Task: estimate the hybrid DFT (HSE06) result for Al incorporated on the Hf sublattice next to N incorporated on the O sublattice in HfO₄Zr (Pc) (polar orthorhombic phase, Hf and Zr in alternate (001) planes, charge -1, spin 1/2, on the O site with 2 Hf and 1 Zr at a mean 2.11 Å, about C1 symmetry, nucleus: Al with 5 O at 1.91 to 2.06 Å and 1 N at 1.97 Å, part of the defect, 1.97 Å from the atom with the most spin) (remark: this charge is never the stable one; the isotropic part lacks core polarization).
Answer: ²⁷Al Fermi contact coupling A_iso -36.4 MHz and ²⁷Al anisotropic hyperfine constant b (A∥ = a + 2b) 0.89 MHz

Task: estimate the r2SCAN-D4//ωB97X-D3(BJ) result for the gas-phase abstraction Ru(EtCp)2 + F → Ru(cyclo[C(CHCH3)CHCHCHCH])(EtCp) + HF (remark: the same calculation in ωB97M-V missed its lab check on transition metals' reaction enthalpies).
Answer: ΔrH(298 K) -203.8 kJ mol⁻¹